Computed values

Within rev-vdW-DF2, the intermediate state of parallel-stacked bilayer InSe midway between the AbbA BccB and AbbA CaaC configurations (site order bottom to top, uppercase = anion, E_ext = D/ε0 along +z (up), fixed ions) (remark: not checked against measurements) is found to have an energy relative to AbbA BccB stacking at 2 V/nm of 19.55 meV per unit cell.